crystal; space group; case; functional; result
monoclinic Cd4Hg3ZnS8; #6; -; r2SCAN+D3(BJ); energy of formation -0.6 eV/atom
orthorhombic Mn2Co3Si; #65; -; r2SCAN; "density of states within about 0.4 eV of the Fermi level 0.569 states/eV per atom; spin polarisation near the Fermi level 46.50 %; shear modulus (Hill average) 123.5 GPa; Young's modulus (Hill average) 309.6 GPa; largest spin moment on one atom 3.362 μB; Poisson's ratio (Hill average) 0.254"
tetragonal Sc2In3; #83; neutral point defect In_Sc, supercell of 30 atoms; r2SCAN; "mean outward shift of the defect site's first shell of neighbours 0.008 Å; largest shift of a host atom 0.129 Å"
monoclinic Ag2GaS3; #9; (010) surface plane, slab thickness = 17.9 Å; r2SCAN-L; density of states within about 0.2 eV of the Fermi level 0.673 states/eV per atom